crystal  space group  system  functional  result
Sc2BiS  R-3m  (11-20) face, slab thickness = 7.6 Å  HLE17  density of states within about 0.2 eV of the Fermi energy 0.642 states/eV per atom
PdCu3Ag5  Imm2  -  N12  calculated E_gap 0.00 eV
diiron silicide  P-62m  (10-10) face, slab thickness = 22.2 Å  r2SCAN+rVV10  density of states within about 0.2 eV of the Fermi energy 0.456 states/eV per atom; degree of spin polarisation around EF -53.04 %; highest spin moment of any atom 2.763 μ_B
BaNiAuP  P4/nmm  (1 0 0) face, slab thickness = 5.8 Å  PBEsol+DMFT  largest screened d-shell local moment in the paramagnetic phase 0.129 μ_B; instantaneous d-shell moment (maximum over sites) 1.006 μ_B; m*/m_band 1.153